DFT results

Compound & Symmetry & Case & Functional & Remark & Result \\
\hline
tetragonal AuPtW & P4/nmm, no. 129 & - & r²SCAN & - & density of states within about 0.2 eV of the Fermi level 0.423 states/eV per atom; shear modulus (Hill average) 55.91 GPa; Young's modulus (Hill average) 154.8 GPa; elastic constant C11 414.1 GPa; elastic constant C12 127.5 GPa; elastic constant C13 165.2 GPa \\
cubic FeSc$_3$O & Pm-3m, no. 221 & - & r²SCAN+rVV10 & - & density of states within about 0.2 eV of the Fermi level 0.940 states/eV per atom; spin polarisation near the Fermi level 41.16 %; largest spin moment on one atom 2.871 μB \\
KF & Fm-3m & +1.6% biaxial strain in the (111) plane, other dimensions held & SCAN & - & energy relative to the unstrained cell 1.677 meV/atom; mean in-plane stress, positive in tension 1.243 GPa \\
tetragonal TiPb$_2$SiO$_6$ & P4/mmm, no. 123 & - & GGA-PBEsol & - & volume 11.2 Å³/atom \\
rhombohedral In$_5$NP$_2$As$_2$ & R3m, no. 160 & (0001) in-plane biaxial strain of -2.4% & r²SCAN50 & - & calculated smallest direct gap 1.296 eV; energy relative to the unstrained cell 14.73 meV/atom; mean in-plane stress, positive in tension -4.268 GPa \\
hexagonal PdTe & - & - & HSE & - & lowest optical phonon at the zone centre (negative if imaginary) 77.64 cm⁻¹ \\
rhombohedral HfSnO$_3$ & R3m, no. 160 & - & PET-OMAD-S+D3(BJ) (machine-learned potential) & - & shear modulus (Hill average) 55.88 GPa; Young's modulus (Hill average) 146.5 GPa; highest zone-centre vibration of the computed cell 812.3 cm⁻¹; Poisson's ratio (Hill average) 0.311; longitudinal speed of sound in a polycrystal 4.948 km/s; transverse speed of sound in a polycrystal 2.592 km/s \\
rhombohedral AlB$_4$N$_5$ & R3m, no. 160 & (0001) in-plane biaxial strain of +1% & GGA-PBEsol & - & lowest optical phonon at the zone centre (negative if imaginary) 174.6 cm⁻¹; mean lattice thermal conductivity at 300 K 175.0 W/(m K); lattice thermal conductivity across the c axis at 300 K 227.8 W/(m K); mean lattice thermal conductivity at 300 K with a single isotope of each element 209.4 W/(m K) \\
SnTeHBr & R3m & - & rVV10 & without LO-TO splitting & top optical phonon 722 cm-1 \\
trigonal TiMoSiC$_3$ & P3m1, no. 156 & - & MACE-MPA-0 (machine-learned potential) & doubtful: the cell is unstable against strain in DFT & bulk modulus 156 GPa \\
monoclinic LaHTeS & Pm, no. 6 & - & MS1 & - & energy of formation -1.20 eV/atom \\
InAlB2Sb2P2 & Pmm2 & - & GGA-PBEsol & - & energy of formation 0.14 eV/atom \\
Al2GeO5 & Cmcm & - & PET-MAD-S 1.6+D3(BJ) (machine-learned potential) & - & volume 9.8 Å³/atom \\
GaPTe2Se2 & P1 & - & HISS & - & calculated smallest direct gap 2.279 eV \\
rock-salt YSb & Fm-3m, no. 225 & - & r²SCAN & doubtful & elastic Debye temperature 279.1 K \\
cubic Zn$_{12}$Mn & Im-3, no. 204 & - & SevenNet-l3i5 (machine-learned potential) & - & shear modulus (Hill average) 8.70 GPa; Young's modulus (Hill average) 25.04 GPa; elastic constant C11 72.50 GPa; elastic constant C12 65.72 GPa; elastic constant C44 16.02 GPa; Poisson's ratio (Hill average) 0.439 \\